When a substitutional fluorine impurity (F_O) in amorphous In-Ga-Zn-O of composition In:Ga:Zn = 2:1:2 (mean over sites, EF = E_CBM, vs. ½F2 and ½O2) is calculated with HISS (remark: a learned potential made the glass; not checked against measurements; some sites trap no further electrons; some of its traps are shallow in r2SCAN, and may ionise in a larger cell), the formation energy of the defect in the -1 charge state is 0.65 eV.

We ran harmonic transition-state theory on RPBE//rev-vdW-DF2 on the dissociation of adsorbed AlClF2 into adsorbed AlClF and F on the Al/Ni-terminated NiAl(110) surface and found that its log10(k1/s⁻¹), forward step, T = 200 °C is 5.6, its log10(k1/s⁻¹), forward step, T = 300 °C is 6.9, its log10(k1/s⁻¹), forward step, T = 400 °C is 7.9, its log10 of the reverse rate coefficient in s⁻¹ per surface site at 300 °C, for unit coverages of the reacting species is 11.1 and its log10 of the probability of reaction per surface impingement from the gas at 300 °C is -0.8.

When diffusion of the Al self-interstitial along the Σ5 (310)[001] symmetric tilt grain boundary in θ-CuAl2 is calculated with RPBE (remark: not checked against measurements; may depend on the cell's width), the barrier height for diffusive migration along [001] is 0.87 eV and the barrier height for diffusive migration along [1-30] is 1.14 eV.

When the reaction cyclo[CH2CH2CHCHCH]* → CpH* + H* on Ir(211) is calculated with r2SCAN+rVV10//rev-vdW-DF2 (remark: not checked against measurements), the energy of reaction with all species adsorbed separately is -0.91 eV.